Computed values

| crystal | symmetry | case | functional | formation enthalpy [eV] |
|---|---|---|---|---|
| ScHf2Co4Si4 | C2/m | neutral Hf_Co, 33-atom cell, from the pure elements | r²SCAN | 1.9 |